crystal  symmetry  functional  mean bond length between the F site and its 2 nearest neighbours [Å]
F3Mo  C2/m, No. 12  r2SCAN+rVV10  2.036